Task: estimate the transition-state theory on r²SCAN+rVV10 result for the reaction [C2H6N]* + Ru(EtCp)2 → EtCp* + [C2H6N]Ru(EtCp) (Ru(EtCp)2 = bis(ethylcyclopentadienyl)ruthenium) at a full inhibitor layer of (dimethylamino)trimethylsilane (bound by SiMe3(NMe2) → SiC3H9* + C2H6N*; 1.2 per nm²) on (2×1)-O/W(110) with 1/2 ML of O at 3-fold sites (1.70 nm² periodic slab, gas held at 10 Pa) (remark: not checked against measurements; an inhibitor lifts off the surface, over an unknown barrier; from a constrained structure, not a true saddle; the final products' energy is unknown; with estimated vibrations).
Answer: log10 of the net turnover frequency in s⁻¹ at 150 °C, neglecting competing reactions -35.8, log10 of the net turnover frequency in s⁻¹ at 250 °C, neglecting competing reactions -29.2 and log10 of the net turnover frequency in s⁻¹ at 350 °C, neglecting competing reactions -24.6

Q: What does transition-state theory on optB88-vdW//r²SCAN+rVV10 give for the reaction SiH3Cl → SiH3* + Cl* (opening one of the surface's Si-Ge bonds) on Si0.5Ge0.5(100)-(2×1):Cl (1 Cl per dimer atom) (1.22 nm² periodic slab, gas held at 10 Pa) (remark: r2SCAN+rVV10 missed its lab check on sticking probabilities; a lower path may exist; one random arrangement of the alloy; the product can fall back, so it assumes a further step that takes 1 s; with estimated vibrations)?
A: The log10 of the net turnover frequency in s⁻¹ at 150 °C, neglecting competing reactions is -24.9, the log10 of the net turnover frequency in s⁻¹ at 250 °C, neglecting competing reactions is -22.6, the log10 of the net turnover frequency in s⁻¹ at 350 °C, neglecting competing reactions is -21.0 and the log10 of the net turnover frequency in s⁻¹ at 450 °C, neglecting competing reactions is -19.9.

Q: What does transition-state theory on r²SCAN+rVV10 give for the reaction Ru(tmm)(CO)3 → Ru(tmm)(CO)2* + CO (Ru(tmm)(CO)3 = tricarbonyl(trimethylenemethane)ruthenium) at a full inhibitor layer of butanethiol (bound by BuSH + OH* → C4H9S* + H2O; 5.8 per nm²) on hydroxylated (0001) face of hexagonal La2O3 at an areal OH density of 10.0 nm⁻² (1.20 nm² periodic slab, gas held at 10 Pa) (remark: not checked against measurements; from a constrained structure, not a true saddle; the final products' energy is unknown; the slab has a lower form; the surface has many forms, and lower ones may exist; with estimated vibrations)?
A: The log10 of the net turnover frequency in s⁻¹ at 150 °C, neglecting competing reactions is -94.0, the log10 of the net turnover frequency in s⁻¹ at 250 °C, neglecting competing reactions is -76.3 and the log10 of the net turnover frequency in s⁻¹ at 350 °C, neglecting competing reactions is -64.2.

Task: estimate the transition-state theory on rev-vdW-DF2//r²SCAN+rVV10 result for the reaction [C7H7N]H* + Ru(EtCp)2 → [C7H7N]Ru(EtCp)* + EtCpH (Ru(EtCp)2 = bis(ethylcyclopentadienyl)ruthenium) at a full inhibitor layer of p-toluidine (bound by toluidine → C7H8N* + ½ H2; 4.0 per nm²), less one molecule per cell, on clean (111) surface of copper (1.48 nm² periodic slab, gas held at 10 Pa) (remark: not checked against measurements; a lower path may exist; a spectator ligand has slipped on or left its metal; with estimated vibrations).
Answer: log10 of the net turnover frequency in s⁻¹ at 150 °C, neglecting competing reactions -19.9, log10 of the net turnover frequency in s⁻¹ at 250 °C, neglecting competing reactions -16.2 and log10 of the net turnover frequency in s⁻¹ at 350 °C, neglecting competing reactions -13.6

Q: What does transition-state theory on optB88-vdW//r²SCAN+rVV10 give for the reaction O-H* + Ru(EtCp)(dmpd) → O-Ru(EtCp)* + Hdmpd (Ru(EtCp)(dmpd) = (2,4-dimethylpentadienyl)(ethylcyclopentadienyl)ruthenium) on amorphous MoO3 with 4.1 OH/nm² (model of the native oxide on Mo) (1.46 nm² periodic slab, gas held at 10 Pa) (remark: r2SCAN+rVV10 missed its lab check on sticking probabilities; an electron probably moves on adsorption; an upper limit; from a constrained structure, not a true saddle; its electronic state is in doubt; one patch of a glass that a learned potential made; the adsorbed molecule is an ion; with estimated vibrations)?
A: The log10 of the net turnover frequency in s⁻¹ at 150 °C, neglecting competing reactions is -2.4, the log10 of the net turnover frequency in s⁻¹ at 250 °C, neglecting competing reactions is 0.7, the log10 of the net turnover frequency in s⁻¹ at 350 °C, neglecting competing reactions is 2.5 and the log10 of the net turnover frequency in s⁻¹ at 450 °C, neglecting competing reactions is 2.4.

Q: What does transition-state theory on rev-vdW-DF2//r²SCAN+rVV10 give for the reaction N-H* + RuCp2 → N-Ru(C5H5)* + CpH (RuCp2 = bis(cyclopentadienyl)ruthenium) on non-crystalline Si3N4 with areal densities of 4.3 F and 4.3 NH per square nanometre (1.16 nm² periodic slab, gas held at 10 Pa) (remark: this method missed its lab check on sticking probabilities; a higher saddle may lie on the way; its edge-sharing tetrahedra may be unusually reactive; one patch of a glass that a learned potential made; the product can fall back, so it assumes a further step that takes 1 s; the slab has a lower form)?
A: The log10 of the net turnover frequency in s⁻¹ at 150 °C, neglecting competing reactions is -23.3, the log10 of the net turnover frequency in s⁻¹ at 250 °C, neglecting competing reactions is -18.0, the log10 of the net turnover frequency in s⁻¹ at 350 °C, neglecting competing reactions is -14.5 and the log10 of the net turnover frequency in s⁻¹ at 450 °C, neglecting competing reactions is -12.2.

Q: What does transition-state theory on r²SCAN+rVV10 give for the reaction MoCl5 → MoCl4* + Cl* at a full inhibitor layer of (dimethylamino)trimethylsilane (bound by SiMe3(NMe2) → SiC3H9* + C2H6N*; 1.1 per nm²) on (0001) face of ruthenium with atomic oxygen adsorbed in one of every four hcp hollows (2×2 periodicity) (1.76 nm² periodic slab, gas held at 10 Pa) (remark: not checked against measurements; the inhibitors move aside, over an unknown barrier; the product can fall back, so it assumes a further step that takes 1 s; with estimated vibrations)?
A: The log10 of the net turnover frequency in s⁻¹ at 250 °C, neglecting competing reactions is 4.1, the log10 of the net turnover frequency in s⁻¹ at 400 °C, neglecting competing reactions is 3.8 and the log10 of the net turnover frequency in s⁻¹ at 550 °C, neglecting competing reactions is 3.4.

Q: What does transition-state theory on optB88-vdW//r²SCAN+rVV10 give for the reaction Mo(cht)(CO)2* + H2 → Mo(cht)(CO)2(H2) (which leaves the surface) on AlN(0001), with NH2 on three in four of the top Al atoms and NH3 on the rest, carrying the product of Mo(cht)(CO)3 → Mo(cht)(CO)2* + CO (1.00 nm² periodic slab, gas held at 10 Pa) (remark: not checked against measurements; a higher saddle may lie on the way; an unconfirmed saddle; the polar slab has an unscreened field)?
A: The log10 of the net turnover frequency in s⁻¹ at 150 °C, neglecting competing reactions is -3.2, the log10 of the net turnover frequency in s⁻¹ at 250 °C, neglecting competing reactions is -1.8, the log10 of the net turnover frequency in s⁻¹ at 350 °C, neglecting competing reactions is -0.8 and the log10 of the net turnover frequency in s⁻¹ at 450 °C, neglecting competing reactions is -0.1.

Task: estimate the transition-state theory on r²SCAN+rVV10 result for the reaction O-H* + Ru(tmm)(CO)3 → O-Ru(CO)3(tmm·H)* (Ru(tmm)(CO)3 = tricarbonyl(trimethylenemethane)ruthenium) at a full inhibitor layer of butanethiol (bound by BuSH → C4H9S* + H*; 0.7 per nm²) on dehydrated a-SiO2 (1.4 free OH nm⁻², strained and exposed Si) (1.45 nm² periodic slab, gas held at 10 Pa) (remark: not checked against measurements; from a constrained structure, not a true saddle; one patch of a glass that a learned potential made; the product can fall back, so it assumes a further step that takes 1 s; the slab has a lower form; the true top may be higher; with estimated vibrations).
Answer: log10 of the net turnover frequency in s⁻¹ at 150 °C, neglecting competing reactions -6.8, log10 of the net turnover frequency in s⁻¹ at 250 °C, neglecting competing reactions -6.2 and log10 of the net turnover frequency in s⁻¹ at 350 °C, neglecting competing reactions -7.3

Task: estimate the transition-state theory on optB88-vdW//r²SCAN+rVV10 result for the reaction O-H* + MoO2Cl2 → O-MoO2Cl* + HCl at a full inhibitor layer of 3-hexyne (bound by hexyne + H* → C6H11*; 2.7 per nm²) on amorphous WO3 surface bearing 4.1 OH groups per square nanometer, a model of the native oxide on W metal (1.46 nm² periodic slab, gas held at 10 Pa) (remark: not checked against measurements; from a constrained structure, not a true saddle; one patch of a glass that a learned potential made; with estimated vibrations).
Answer: log10 of the net turnover frequency in s⁻¹ at 250 °C, neglecting competing reactions -10.9, log10 of the net turnover frequency in s⁻¹ at 400 °C, neglecting competing reactions -8.6 and log10 of the net turnover frequency in s⁻¹ at 550 °C, neglecting competing reactions -7.2

Task: estimate the transition-state theory on optB88-vdW//r²SCAN+rVV10 result for the reaction Hf(NMe2)4 → Hf(NMe2)3* + NMe2* (Hf(NMe2)4 = tetrakis(dimethylamido)hafnium) at a full inhibitor layer of butylphosphonic acid (bound by BuPO3H2 → PC4H10O3* + ½ H2; 5.4 per nm²), less one molecule per cell, on clean (0001) surface of cobalt (1.47 nm² periodic slab, gas held at 10 Pa) (remark: not checked against measurements; a structure isn't fully relaxed; from a constrained structure, not a true saddle; the final products' energy is unknown; the inhibitors move aside, over an unknown barrier; with estimated vibrations).
Answer: log10 of the net turnover frequency in s⁻¹ at 150 °C, neglecting competing reactions -60.2, log10 of the net turnover frequency in s⁻¹ at 250 °C, neglecting competing reactions -49.8 and log10 of the net turnover frequency in s⁻¹ at 350 °C, neglecting competing reactions -42.6

Task: estimate the transition-state theory on optB88-vdW//r²SCAN+rVV10 result for the reaction [C6H5N]H* + AlH3(NMe3) → [C6H5N]AlH2(NMe3)* + H2 (AlH3(NMe3) = trihydrido(trimethylamine)aluminium) at a full inhibitor layer of aniline (bound by aniline → C6H6N* + ½ H2; 4.5 per nm²) on clean TiN(100) (1.78 nm² periodic slab, gas held at 10 Pa) (remark: not checked against measurements; its electronic state is in doubt; with estimated vibrations).
Answer: log10 of the net turnover frequency in s⁻¹ at 150 °C, neglecting competing reactions -22.0, log10 of the net turnover frequency in s⁻¹ at 250 °C, neglecting competing reactions -17.7 and log10 of the net turnover frequency in s⁻¹ at 350 °C, neglecting competing reactions -14.8

Task: estimate the transition-state theory on rev-vdW-DF2//r²SCAN+rVV10 result for the reaction [C7H5O2]* + Hf(NMe2)4 → NMe2* + [C7H5O2]Hf(NMe2)3* (Hf(NMe2)4 = tetrakis(dimethylamido)hafnium) at a full inhibitor layer of benzoic acid (bound by PhCOOH + OH* → C7H5O2* + H2O; 5.0 per nm²) on amorphous HfO2 film surface with an areal OH density of 6.7/nm² (1.19 nm² periodic slab, gas held at 10 Pa) (remark: not checked against measurements; from a constrained structure, not a true saddle; one patch of a glass that a learned potential made; the final products' energy is unknown; with estimated vibrations).
Answer: log10 of the net turnover frequency in s⁻¹ at 150 °C, neglecting competing reactions -83.6, log10 of the net turnover frequency in s⁻¹ at 250 °C, neglecting competing reactions -69.1 and log10 of the net turnover frequency in s⁻¹ at 350 °C, neglecting competing reactions -59.2

Task: estimate the transition-state theory on rev-vdW-DF2//r²SCAN+rVV10 result for the reaction PH2(tBu) → PH(tBu)* + H* (PH2(tBu) = (tert-butyl)phosphine) on bare Ge(100) slab with buckled Ge–Ge dimers in p(2×2) periodicity (1.28 nm² periodic slab, gas held at 10 Pa) (remark: this method missed its lab check on sticking probabilities; a lower path may exist; the product can fall back, so it assumes a further step that takes 1 s).
Answer: log10 of the net turnover frequency in s⁻¹ at 150 °C, neglecting competing reactions 1.4, log10 of the net turnover frequency in s⁻¹ at 250 °C, neglecting competing reactions -0.6, log10 of the net turnover frequency in s⁻¹ at 350 °C, neglecting competing reactions -2.6 and log10 of the net turnover frequency in s⁻¹ at 450 °C, neglecting competing reactions -4.1

Q: What does transition-state theory on r²SCAN+rVV10 give for the reaction WF5* + H2 → WHF4* + HF on disordered RuO2 layer on Ru(0001), with 3.8 OH per nm² (a model of ruthenium's native oxide), carrying the product of WF6 → WF5* + F* (with further changes of bonds) (1.57 nm² cell, gas at 10 Pa) (remark: not checked against measurements; one patch of a glass that a learned potential made; the precursor's own reaction is doubtful)?
A: The log10 of the net turnover frequency in s⁻¹ at 150 °C, neglecting competing reactions is -15.9, the log10 of the net turnover frequency in s⁻¹ at 250 °C, neglecting competing reactions is -12.3, the log10 of the net turnover frequency in s⁻¹ at 350 °C, neglecting competing reactions is -9.9 and the log10 of the net turnover frequency in s⁻¹ at 450 °C, neglecting competing reactions is -8.2.

Task: estimate the transition-state theory on optB88-vdW//r²SCAN+rVV10 result for the reaction Hacac → acac* + H* (by O-H scission, with the H going to the surface's N; Hacac = acetylacetone (enol)) on distorted cubic TaN(100), bare (1.54 nm² periodic slab, gas held at 10 Pa) (remark: r2SCAN+rVV10 missed its lab check on sticking probabilities; a lower path may exist; a structure isn't fully relaxed; its electronic state is in doubt; the ideal slab's distortion is peculiar to this cell; the product can fall back, so it assumes a further step that takes 1 s).
Answer: log10 of the net turnover frequency in s⁻¹ at 150 °C, neglecting competing reactions -1.8, log10 of the net turnover frequency in s⁻¹ at 250 °C, neglecting competing reactions 0.5, log10 of the net turnover frequency in s⁻¹ at 350 °C, neglecting competing reactions 0.5 and log10 of the net turnover frequency in s⁻¹ at 450 °C, neglecting competing reactions 0.4